Crystal & Case & Functional & WBI(Cr–NH3) \\
\hline
aqueous [Cr(NH3)6]³⁺ & octahedral, quartet & ωB97M-V/SMD//B3LYP-D4 with no outer waters & 0.37 \\